Computed values

When CsNa<sub>2</sub>Bi in #59 (at 1.5 GPa) is calculated with DFT (r2SCAN), the average volume per atom is 32.0 A^3/atom.
We ran TM on Zr2Se in P63/mmc and found that its density of states N(E) averaged over approximately E<sub>F</sub> ± 0.2 eV is 0.531 states/eV per atom.
When MgCd<sub>2</sub>HgTe<sub>4</sub> in #6 is calculated with PBE0, the Debye temperature Θ<sub>D</sub> from the average sound velocity is 163.9 K.
We ran SCAN+rVV10 on SO<sub>2</sub> in #19 (at 2 GPa) and found that its calculated E<sub>gap</sub> is 2.59 eV.
We ran DFT (r2SCAN) on MoCuAl<sub>4</sub> in #123 and found that its calculated E<sub>gap</sub> is 0.00 eV.
When Zr3TiP2Se4 in Pm is calculated with rVV10 (remark: doubtful), the density of states N(E) averaged over approximately E<sub>F</sub> ± 0.2 eV is 0.434 states/eV per atom.
When NaTl<sub>2</sub>AlF<sub>6</sub> in #225 is calculated with SevenNet-l3i5 (machine-learned potential), the aggregate compressional wave velocity V<sub>P</sub> is 3.215 km s⁻¹, the aggregate shear-wave velocity V<sub>S</sub> is 1.646 km s⁻¹ and the Debye temperature Θ<sub>D</sub> from the average sound velocity is 221.8 K.
When ScGeSbTe4 in R3m (+1.5% biaxial strain in the (0001) plane) is calculated with r2SCAN+rVV10, the lowest ω<sub>opt</sub>(Γ) (< 0 if imaginary) is 33.30 cm-1.